Simulation summary

an O vacancy with added 2 H near the interface of Al2O3 on In0.5Ga0.5As(110), 0.3 Å into the amorphous Al2O3 from interface 1, the upper (110) face of In0.5Ga0.5As against Al2O3 | r2SCAN (remark: one site in one model; one charge is only metastable; the glass itself may hold the carrier; includes a wider rearrangement of the stack; the same calculation in HSE06 missed its lab check) | +2/0 trap level above the In0.5Ga0.5As valence band edge 0.74 eV
aluminum nitride (AlN), Li substitutional on Al, total magnetization (μB): 3 for q = +1, 2 for q = 0, metastable minimum for q = 0 | r2SCAN (remark: the spin is unsure; the carrier changes its orbital on the way; from an extrapolated curve; such barriers missed their lab check, and real ones can be far lower) | Marcus activation energy for hole capture by the defect in charge state 0 0.09 eV
clean MgO(100) slab, C atom (in a molecule with no bond to the surface; bonded to H, 2 C and Hf; one of 5 alike) of intact adsorbed HfCp(NMe2)3, at a coverage of 0.71/nm² | r2SCAN ΔSCF on r2SCAN+rVV10 geometries (remark: its lab check passed, but had no case like this) | C 1s core-level binding energy (CLBE, from the surface's pre-adsorption vacuum level, aligned to one measured peak) 289.96 eV
clean GaAs(110) slab, Cl atom (bonded to Ti; one of 2 alike) of intact adsorbed TiCl4, at a coverage of 0.74/nm² | PBEsol ΔSCF on r2SCAN+rVV10 geometries (remark: not checked against measurements) | ΔBE(Cl 2p3/2) vs. Cl bonded to Ti in TiCl4(g) -2.79 eV
cubic titanium nitride (TiN) in Fm-3m, open step (edge ∥ [11-2]) on the (111) surface (Ti termination), not reconstructed, height of one monolayer | RPBE on rescaled PBEsol geometries (remark: the same calculation in r2SCAN+rVV10 missed its lab check; the unreconstructed terrace may be unstable against steps) | formation energy per unit step length extrapolated to the non-interacting step limit from terrace widths between 4.5 and 13.4 Å -197.1 meV/Å
ligand-exchange pathway from SiHCl2CH2CH3 + Zn(C2H5)2 to SiHCl(CH2CH3)2 + Zn(C2H5)Cl in the gas phase | PW6B95-D3(BJ)//ωB97X-D3(BJ) (remark: not checked against measurements) | molar reaction enthalpy ΔrH at T = 298 K -75.0 kJ/mol
a-Si3N4 carrying 4.3 F and 4.3 NH per square nanometre, surface Si atom (bonded to 4 N, and to N of the adsorbate; 1.5 Å below the adsorbate-free surface's top heavy atom) beside intact adsorbed pyridine, at a coverage of 0.86/nm² | r2SCAN+rVV10 (remark: one small patch, and a learned potential made the glass; the surface is metastable, as it has a lower form) | distance from Si to its nearest bonded N neighbour 1.74 Å | largest bond length d(Si–N) 1.85 Å | silicon–nitrogen bond distance to the adsorbate 2.12 Å
sublimation 1/2 In2(C4H7O3)2(Me)4(s) → InC6H13O3(g) (C4H7O3 has SMILES COC(=O)C(C)[O-]), molecular crystal, space group P21 | rev-vdW-DF2 (remark: this method missed its lab check on differences between like compounds; this functional's sublimation energies depend on the pseudopotentials) | electronic sublimation energy (no vibrational corrections) 138.5 kJ/mol | enthalpy change on sublimation at 298 K 131.6 kJ/mol
amorphous mixed oxide of indium, gallium and zinc in the atomic proportions 1:1:4, 11 non-hydroxyl O atoms (those within 4 Å of the defect) at interstitial H (charge +1; as a hydroxyl; nearest metals Zn at 2.4 Å, In at 2.5 Å, Zn at 2.5 Å, In at 2.6 Å and Zn at 2.7 Å) | r2SCAN (remark: not checked against measurements; a learned potential made the glass; includes a lasting rearrangement of the glass; without the cell's charged background, about 0.2 eV higher per unit of positive charge) | mean initial-state chemical shift in O 1s binding energy with respect to the same sites in the defect-free host 0.04 eV
amorphous In-Ga-Zn oxide (In:Ga:Zn = 1:1:2), O atom (of a hydroxyl; neighbours Zn at 2.03 Å (which has 4 O), Zn at 2.11 Å (5 O), In at 2.18 Å (6 O); H at 0.983 Å; 0.98 Å from the defect) at interstitial H (charge +1; as a hydroxyl; nearest metals In at 2.5 Å, Zn at 2.5 Å, Zn at 2.5 Å, Ga at 2.9 Å and In at 3.2 Å) | LAK with a full core hole on r2SCAN geometries (remark: such values missed their lab check; a learned potential made the glass) | O K-edge NEXAFS onset shift referenced to the same atom without the defect 2.24 eV | E_centroid(with defect) − E_centroid(without defect) for the same atom's O K-edge absorption 0.58 eV
(001) facet of monoclinic ZrO2 hydroxylated to 7.5 bridging OH sites per nm², band of the antisymmetric Si-C stretch of CH3 bonded to Si (mixed with the rock of CH3 bonded to Si; one mode per cell) at the reacting site after the step O-H* + SiMe3(NMe2) → O-SiMe3* + HNMe2, simulation cell of 1.1 nm² | rev-vdW-DF2 (remark: the product may have lower forms) | average length of the stretching bonds 1.878 Å
near-interface F-decorated C_Si defect in the polar-face SiO2/4H-SiC stack, 5.8 Å deep in 4H-SiC, interface 1, Si-face (0001) 4H-SiC/SiO2 | HSE06 (remark: one site in one model; not checked against measurements) | binding energy with respect to atomic F (positive = exothermic binding), q = +1 → +1 1.44 eV | binding energy with respect to atomic F (positive = exothermic binding), q = 0 → 0 -0.66 eV | BE w.r.t. free F atom (positive = bound, midgap EF in 4H-SiC) -0.32 eV | E_bind(F) (isolated-atom reference, exothermic positive, EF = E_CBM of 4H-SiC) 0.88 eV